{"formula": "wurtzite AlN", "sg": "P63mc", "case": "Si on Al's site, charge 0, spin 1/2, about Cs symmetry, nucleus: Al with 4 N at 1.87 to 1.90 Å, 3.13 Å from the atom with the most spin, mean of 2 alike", "xc": "r2SCAN on HSE06 geometries", "remark": "this charge is never the stable one; the isotropic part lacks core polarization", "a_iso(²⁷Al) [MHz]": 27.9, "b(²⁷Al) = (A∥ − A_iso)/2 [MHz]": 1.55}
{"formula": "theta-alumina", "case": "v_Al, charge -2, spin 1/2, on the Al site with 4 O at a mean 1.77 Å, about Cs symmetry, nucleus: Al with 6 O at 1.80 to 2.09 Å, part of the defect, 6.34 Å from the atom with the most spin", "xc": "PBEsol on HSE06 geometries", "remark": "the isotropic part lacks core polarization", "a_iso(²⁷Al) [MHz]": -1.24, "b(²⁷Al) = (A∥ − A_iso)/2 [MHz]": 0.07}